a-Al2O3 (7.2 OH/nm²), tetrakis(dimethylamido)molybdenum adsorbed on a full inhibitor layer of acetylacetone (enol) (bound by Hacac + OH* → C5H7O2* + H2O; 3.6 per nm²), 1.11 nm² surface unit cell, gas-phase pressure of 10 Pa by transition-state theory on rev-vdW-DF2//r2SCAN+rVV10 (remark: not checked against measurements; one patch of a glass that a learned potential made; the slab has a lower form; with estimated vibrations) => log10 of the equilibrium fractional coverage by the intact molecule, ignoring reactions (250 °C) -10.0
Ru(0001) (clean surface), (benzene)(1,3-cyclohexadiene)ruthenium adsorbed on a full inhibitor layer of (dimethylamino)trimethylsilane (bound by SiMe3(NMe2) → SiC5H14N* + ½ H2; 1.9 per nm²), 1.57 nm² surface unit cell, gas-phase pressure of 10 Pa by transition-state theory on rev-vdW-DF2//r2SCAN+rVV10 (remark: not checked against measurements; with estimated vibrations) => log10 of the equilibrium fractional coverage by the intact molecule, ignoring reactions (250 °C) -9.6
NH2/NH-terminated amorphous Si3N4 (4.3 NH2/nm², 4.3 NH/nm²), tetrakis(dimethylamido)hafnium adsorbed on a full inhibitor layer of 1,2,4-triazole (bound by triazole + NH2* → C2H2N3* + NH3; 3.4 per nm²), 1.16 nm² surface unit cell, gas-phase pressure of 10 Pa by transition-state theory on optB88-vdW//r2SCAN+rVV10 (remark: not checked against measurements; one patch of a glass that a learned potential made; the slab has a lower form; with estimated vibrations) => log10 of the equilibrium fractional coverage by the intact molecule, ignoring reactions (250 °C) -7.1
a-SiO2 (4.1 OH/nm²), MoO2Cl2 adsorbed on a full inhibitor layer of ethanol (bound by EtOH + OH* → C2H5O* + H2O; 3.4 per nm²), less one molecule per cell,, 1.45 nm² surface unit cell, gas-phase pressure of 10 Pa by transition-state theory on optB88-vdW//r2SCAN+rVV10 (remark: not checked against measurements; one patch of a glass that a learned potential made; the slab has a lower form; with estimated vibrations) => log10 of the equilibrium fractional coverage by the intact molecule, ignoring reactions (400 °C) -7.9